Crystal  Space group  Case  Functional  Remark  Isotropic component of the tin-119 hyperfine tensor [MHz]  Anisotropic ¹¹⁹Sn hyperfine coupling constant b (A∥ = a + 2b) [MHz]
rutile SnO2  P42/mnm  F on O's site next to a vacancy of Sn, charge -2, spin 1/2, about C1 symmetry, nucleus: Sn with 6 O at 1.93 to 2.12 Å, 2.1 Å from the atom with the most spin  DD-PBE0 on HSE06 geometries  the isotropic part lacks core polarization  159  6.02